Calculated properties

formula  case  theory  result
rutile SnO2  pressure: 4 GPa  DFT-PBE  frequency of the lowest Γ-point optical mode (negative values denote imaginary frequencies) 44.96 cm-1
zincblende InSb  (001) in-plane biaxial strain of -1.5%  revTPSS  E_strain 3.411 meV per atom; average in-plane normal stress (+ tensile, − compressive) -0.877 GPa